DFT results

* CuLa$_3$O$_5$ [P3m1]: DFT-r2SCAN (remark: the magnetic order is undecided) net magnetization 0.00 μB per atom
* Zn6Mn2As2Te5 [I-4m2]: r²SCAN+rVV10 shear elastic modulus 27 GPa, E 71 GPa